1. TaIrSi (Pnma), iridium-site silver (Ag_Ir), 25% Ag doping: r2SCAN lattice constant a 6.416 Å, lattice constant b 3.787 Å, lattice constant c 7.374 Å, mean distance from the doped site to its 4 nearest neighbours 2.489 Å, change in volume per atom 1.765 %
2. MgPt2Al (P4/mmm): r2SCAN lattice constant a 2.906 Å, lattice constant c 7.092 Å
3. NaCuCdS2 (P3m1): r2SCAN lattice constant a 3.957 Å, lattice constant c 7.385 Å
4. ScAl2Si (P4/mmm): r2SCAN lattice constant a 3.937 Å, lattice constant c 4.257 Å
5. Ag3PSe4 (I-42m), silver-site gold (Au_Ag) (site 1 of 2), 1 in every 12 substituted: r2SCAN lattice constant a 5.934 Å, lattice constant c 11.38 Å, mean distance from the doped site to its 4 nearest neighbours 2.663 Å, change in volume per atom -0.274 %
6. chalcopyrite magnesium germanium phosphide, magnesium-site iridium (Ir_Mg), 1 in every 10 substituted: r2SCAN lattice constant a 5.747 Å, lattice constant c 10.53 Å, mean distance from the doped site to its 4 nearest neighbours 2.294 Å, change in volume per atom -1.419 %
7. Hf3VO8 (C2/m), oxygen-site sulfur (S_O) (site 3 of 3), 1 in every 32 substituted: r2SCAN lattice constant a 9.513 Å, lattice constant b 6.345 Å, lattice constant c 4.801 Å, mean distance from the doped site to its 3 nearest neighbours 2.442 Å, change in volume per atom 1.802 %
8. NaBaAgSnS4 (I-4), sulfur-site arsenic (As_S), 6.25% As doping: r2SCAN lattice constant a 7.136 Å, lattice constant c 8.149 Å, mean distance from the doped site to its 3 nearest neighbours 2.677 Å, change in volume per atom 0.339 %
9. Ti3MnPd4 (P4/mmm): PBEsol lattice constant a 3.087 Å, lattice constant c 12.09 Å
10. ordered Zr0.8Ti0.2N (R-3m), zirconium-site hafnium (Hf_Zr) (site 2 of 2), 25% Hf doping: r2SCAN lattice constant a 3.193 Å, lattice constant c 38.98 Å, mean distance from the doped site to its 6 nearest neighbours 2.230 Å, change in volume per atom -0.887 %
11. bcc Fe (Im-3m): r2SCAN lattice constant a 2.864 Å [experiment: a = 2.932 Å (bcc, high-temperature, above 1394 C)]
12. FrRb2Au3Bi2 (R-3m): r2SCAN lattice constant a 6.671 Å, lattice constant c 22.50 Å